First-principles data

crystal & symmetry & method & result \\
\hline
KTlSe & P3m1 & r2SCAN+rVV10 & crystallographic density D$_{x}$ 5.30 g cm⁻³; energy above the convex hull of competing phases 29 meV atom⁻¹; cohesive energy per atom 2.84 eV/atom \\
LiGa$_{3}$ & P4$_{2}$/mnm & PBEsol & crystallographic density D$_{x}$ 5.23 g cm⁻³; energy above the convex hull of competing phases 213 meV atom⁻¹; DOS at E$_{F}$ 0.38 per eV per atom \\
TlOs3O9 & P6/mmm & r2SCAN+rVV10 & shear modulus G 105 GPa; Young modulus 268 GPa \\
Sr3AgHClF3 & Imm2 & r2SCAN & average volume per atom 20.2 A^3/atom \\